interstitial H in a stack of amorphous HfO2 sandwiched between TiN(001) electrodes, 6.5 Å from the electrode's outer plane at interface 1, in the amorphous HfO2, 8.6×10¹³ per cm² by DFT (r2SCAN) (remark: one site in one model; includes a wider rearrangement of the stack; only one void was searched; not checked against measurements) -> formation energy with EF at the electrode Fermi level, relative to H2 molecules -0.09 eV